According to r²SCAN+rVV10, the (112) surface of La2Ni2Ir (Immm) (no spin) has a workfunction of 2.9 eV.